Calculated properties

With MVS, we obtain for NiMo3 in Cmmm a density of states within about 0.2 eV of the Fermi energy of 0.802 states/eV per atom and a mean Fermi velocity ⟨vF⟩ of 4.664 10⁵ m/s.

Calculations on CdZnOS in P4/nmm with PBEsol (remark: without LO-TO splitting) yield a highest optical phonon frequency at Γ of 573 cm^-1.